TmAuO2 (P63/mmc, hexagonal); DFT-r2SCAN; E_f: -2.52 eV/atom
WSe3Cl (P-1, triclinic); r2SCAN+rVV10; volume per atom: 23.2 Å^3/atom
AcPt2Si2 (P4/nmm), (100) surface; DFT-r2SCAN; work function: 3.78 eV
Ga31In5N36 doped with calcium; HSE06 with charge correction, and PBE+U band edges corrected to HSE06; defect level (VBM = 0): 0.6967 eV; emission energy: 1.55 eV
fergusonite LaNbO4 (C2/c, monoclinic); DD-r2SCANH with spin-orbit coupling; DD-r²SCANH direct–fundamental gap difference Eg,dir − Eg: 0.08 eV
pyrite-type PtBi2, element: Pt; r2SCAN, with a core hole; mean EB(Pt 4f7/2) with the core hole included: 71.88 eV; span of 4f7/2 XPS binding energies over all platinum sites: 0.00 eV
(110) GaP substrate covered with 1 atomic planes of AlP followed by Pd; PBE; electron Schottky barrier: 1.65 eV; log₁₀(midgap DOS): 14.20 per eV and cm²; interface separation work (W_sep): 1.68 J m-2; FLP factor S: 0.11
Ho2RuPt (Immm, orthorhombic); DFT-r2SCAN (remark: 4f levels left out); calculated electronic band gap: 0.00 eV